Within r²SCAN+rVV10, layered hexagonal (held flat) AlN with Ca on 8.33% of the cation sites and V on 4.17% of the cation sites (stress-free, one quasi-random Al42Ca4V2N48 cell) is found to have a volume per cation of 20.44 Å3 and a ratio of lattice constants c/a of 1.263.
vacancy-compensated Be-doped wurtzite Al0.67Sc0.33N (Be on 12.5% of cation sites, vacancies on 4.17% of N sites) (fully relaxed, one Al26Sc16Be6N46 SQS, uniform switching through the layered hexagonal (P6_3/mmc) structure) was studied in r²SCAN+rVV10, where its V/N_cation at the transition state equals 21.57 Å3, its (c/a)_TS equals 1.268 and its computed E_gap (at the transition state) equals 0.93 eV.
yttrium-doped Hf0.5Zr0.5O2 in the polar Pca2_1 phase, Y on 6.25% of cation sites with compensating V_O on 1.56% of O sites ((111) thin film, in-plane biaxial strain -2%, one Hf15Zr15Y2O63 quasirandom supercell, homogeneous ferroelectric switching along the polar/spacer layer-exchange path) was studied in r²SCAN+rVV10, where its V/N_cation at the transition state equals 33.34 Å3 and its computed E_gap (at the transition state) equals 4.06 eV.
Within r²SCAN+rVV10, polar orthorhombic (Pca21) ZrO2 with Mn on 9.38% of the cation sites and compensating vacancies on 4.69% of the O sites (stress-free, one quasi-random Zr29Mn3O61 cell) (remark: a more distorted form of the stress-free polar phase is lower) is found to have a volume per cation of 33.79 Å3, an average polar anion displacement relative to the fluorite structure of 0.228 Å and a net spin moment per supercell from a spin-parallel start of 15 Bohr magnetons.
Within r²SCAN+rVV10, the tetragonal (P42/nmc) phase of ZrO2 doped with Yb on 12.5% of cation sites, with 3.12% of the O sites vacant for charge compensation (0 GPa, Zr28Yb4O62 quasirandom supercell, single configuration) is found to have a volume per cation of 33.67 Å3.
Within r²SCAN+rVV10, Pca2₁ HfO2 with 6.25% Ce on the cation sites ((001)-oriented film at -1% biaxial strain, single Hf30Ce2O64 special quasirandom structure) is found to have a volume per cation of 33.16 Å3, an average polar anion displacement relative to the fluorite structure of 0.286 Å and a mean of the two in-plane normal stresses (positive in tension) of -4.9 GPa.
wurtzite-structure AlN with 25% of its cation sites occupied by In (0 GPa, Al36In12N48 quasirandom supercell, single configuration) was studied in r²SCAN+rVV10, where its volume per cation equals 22.98 Å3, its ratio of lattice constants c/a equals 1.609 and its mean wurtzite u value equals 0.3805.
Within r²SCAN+rVV10, wurtzite-type GaN with magnesium substituted on 25% and titanium on 25% of the cation sites (0 GPa, Ga24Mg12Ti12N48 quasirandom supercell, single configuration) is found to have a volume per cation of 23.73 Å3, a ratio of lattice constants c/a of 1.585 and a mean wurtzite u value of 0.3836.
Within r²SCAN+rVV10, polar orthorhombic (Pca21) ZrO2 with Sr on 3.12% of the cation sites and compensating vacancies on 1.56% of the O sites ((001) film at +2% biaxial strain, one quasi-random Zr31SrO63 cell, uniform polarization reversal through the tetragonal structure) (remark: the tetragonal structure is no minimum here, so the path may pass by others) is found to have a V/N_cation at the transition state of 35.19 Å3 and a computed E_gap (at the transition state) of 4.14 eV.
wurtzite-structure AlN with 33.3% of its cation sites occupied by Sc (Al32Sc16N48 SQS (one configuration), (0001) film strained biaxially by -1%, homogeneous +P to -P or reverse switching through the layered hexagonal structure) was studied in r²SCAN+rVV10, where its V/N_cation at the transition state equals 20.45 Å3, its (c/a)_TS equals 1.403 and its computed E_gap (at the transition state) equals 1.73 eV.
monoclinic P21/c ZrO2 with 6.25% cation-site Mg doping and 3.12% of O sites vacant for charge compensation (film constrained in plane to the (001) net of the polar phase, biaxially strained by 0%, own lowest-energy orientation, alloy modeled by one Zr30Mg2O62 SQS) was studied in r²SCAN+rVV10, where its volume per cation equals 34.78 Å3 and its mean of the two in-plane normal stresses (positive in tension) equals -0.6 GPa.
Within r²SCAN+rVV10, polar orthorhombic (Pca21) Hf0.5Zr0.5O2 with Al on 6.25% of the cation sites and compensating vacancies on 1.56% of the O sites ((001) film at +2% biaxial strain, one quasi-random Hf15Zr15Al2O63 cell) is found to have a volume per cation of 34.18 Å3, an average polar anion displacement relative to the fluorite structure of 0.212 Å and a mean of the two in-plane normal stresses (positive in tension) of 7.4 GPa.